r2SCAN predicts that Pd1 Sn1 U1 (P6/mmm) (remark: without LO-TO splitting) has a maximum zone-center phonon frequency (no LO-TO splitting) of 245 1/cm.
PBEsol gives Mo5 Ta2 Ti1 (I4/mmm) (remark: without LO-TO splitting) a maximum zone-center phonon frequency (no LO-TO splitting) of 298 1/cm.
PET-MAD-S 1.6 (machine-learned potential) gives Al1 Ba2 O6 W1 (Fm-3m) (remark: without LO-TO splitting) a maximum zone-center phonon frequency (no LO-TO splitting) of 794 1/cm.
HISS predicts that Ag4 Sr1 Zn1 (P-6m2) (remark: without LO-TO splitting) has a maximum zone-center phonon frequency (no LO-TO splitting) of 181 1/cm.
PET-MAD-S 1.6 (machine-learned potential) gives Al3 Hf3 Pd2 (P-62m) (remark: without LO-TO splitting) a maximum zone-center phonon frequency (no LO-TO splitting) of 307 1/cm.
PET-MAD-S 1.6 (machine-learned potential) gives ordered Ba$_{0.5}$Ca$_{0.5}$Mg$_2$Bi$_2$ (Cmme) (remark: without LO-TO splitting) a maximum zone-center phonon frequency (no LO-TO splitting) of 292 1/cm.
MACE-MPA-0 (machine-learned potential) predicts that Ga2 Mn2 Yb1 (I4/mmm) (remark: not the ground state; without LO-TO splitting) has a maximum zone-center phonon frequency (no LO-TO splitting) of 212 1/cm.
PET-OMat-S (machine-learned potential) gives Be1 Hg3 S4 (I-42m) (remark: without LO-TO splitting) a maximum zone-center phonon frequency (no LO-TO splitting) of 475 1/cm.
PET-OMat-S (machine-learned potential) gives Fe2 Pd1 Pt1 (Pmmm) (remark: without LO-TO splitting) a maximum zone-center phonon frequency (no LO-TO splitting) of 255 1/cm.
HSE06 predicts that Ge1 Nb1 Ru1 (P-6m2) (remark: without LO-TO splitting) has a maximum zone-center phonon frequency (no LO-TO splitting) of 275 1/cm.
PET-OMat-S (machine-learned potential) gives ordered ZrHf$_{1.25}$Ti$_{0.75}$V (I4mm) (remark: without LO-TO splitting) a maximum zone-center phonon frequency (no LO-TO splitting) of 203 1/cm.
PBEsol predicts that Hf1 O3 Zn1 (R-3) (remark: without LO-TO splitting) has a maximum zone-center phonon frequency (no LO-TO splitting) of 662 1/cm.
SevenNet-0 (machine-learned potential) gives C1 W2 Zn1 (R-3m) (remark: doubtful: it relaxed to a cell whose proportions differ from the given one's by over 8%; without LO-TO splitting) a maximum zone-center phonon frequency (no LO-TO splitting) of 680 1/cm.
MACE-MPA-0 (machine-learned potential) predicts that Sr1 Te3 (P-42$_1$m) (remark: without LO-TO splitting) has a maximum zone-center phonon frequency (no LO-TO splitting) of 148 1/cm.
PBEsol gives Ga4 Ir2 Sc1 (R-3m) (remark: without LO-TO splitting) a maximum zone-center phonon frequency (no LO-TO splitting) of 279 1/cm.
PBEsol gives Hf2Cu6C (Fm-3m) (remark: without LO-TO splitting) a maximum zone-center phonon frequency (no LO-TO splitting) of 434 1/cm.